With MS2, we obtain for monoclinic Hf2ZrNbO8 [No. 12] a density of states within about 0.4 eV of the Fermi energy of 0.440 states/eV per atom.

Calculations on tetragonal YGa3 [No. 139] with HISS yield a density of states within about 0.4 eV of the Fermi energy of 0.377 states/eV per atom.

With PBEsol, we obtain for orthorhombic InBiO4 [No. 63] (with the lattice vectors of InVO4) a density of states within about 0.4 eV of the Fermi energy of 0.168 states/eV per atom.

Calculations on RuCoNi2Si8 [R-3m] (at 12 GPa) with r2SCAN yield a density of states within about 0.4 eV of the Fermi energy of 0.224 states/eV per atom.

With PBEsol, we obtain for ZrNbV4 [Cm] a density of states within about 0.4 eV of the Fermi energy of 1.466 states/eV per atom.

Calculations on cubic FeIr7 [No. 225] with vdW-DF-cx yield a density of states within about 0.4 eV of the Fermi energy of 0.974 states/eV per atom and a largest atomic spin magnetic moment of 2.531 μ_B.

With LDA, we obtain for monoclinic HfSnPt2Te8 [No. 10] a density of states within about 0.4 eV of the Fermi energy of 0.406 states/eV per atom.

Calculations on rhombohedral W3Zn3O8 [No. 166] with r2SCAN yield a density of states within about 0.4 eV of the Fermi energy of 0.281 states/eV per atom.

Calculations on CrPd8 [I4/mmm] (spins alternating (001) planes) with rVV10 yield a density of states within about 0.4 eV of the Fermi energy of 1.316 states/eV per atom and a largest atomic spin magnetic moment of 2.491 μ_B.

With vdW-DF3-opt1, we obtain for orthorhombic Ta11Cr [No. 65] a density of states within about 0.4 eV of the Fermi energy of 1.274 states/eV per atom.

With r2SCAN, we obtain for monoclinic Li2Sn3PbTe6 [No. 12] a density of states within about 0.4 eV of the Fermi energy of 0.362 states/eV per atom.

With r²SCAN+D3(BJ), we obtain for monoclinic Mo3PtS7Te [No. 6] (-2.4% [100] uniaxial strain) (remark: doubtful: the average over energy may be far from the value at the Fermi level itself, and can even change the other way) a density of states within about 0.4 eV of the Fermi energy of 0.131 states/eV per atom.

Calculations on tetragonal LaSc3Co4Ge2Si2 [No. 107] (biaxial ε_∥ = -3%, (001) plane) with PBEsol yield a density of states within about 0.4 eV of the Fermi energy of 0.681 states/eV per atom, a total energy per atom referenced to zero strain of 8.255 meV/atom and an average in-plane stress (σ_xx + σ_yy)/2 (tensile > 0) of -3.650 GPa.

Calculations on orthorhombic CuGeP2 [No. 40] with BEEF-vdW yield a density of states within about 0.4 eV of the Fermi energy of 0.333 states/eV per atom.

Calculations on monoclinic Ag3Cd2AsO6 [No. 12] (+2.4% shear, axes [010] and [100]) with PBEsol yield a density of states within about 0.4 eV of the Fermi energy of 0.151 states/eV per atom, a total energy per atom referenced to zero strain of 0.877 meV/atom and a τ_shear of 0.842 GPa.

Calculations on orthorhombic Mn3NiAl4 [No. 47] with PBEsol yield a density of states within about 0.4 eV of the Fermi energy of 0.797 states/eV per atom, a spin polarisation of the electronic states near the Fermi level of -59.09 % and a largest atomic spin magnetic moment of 1.958 μ_B.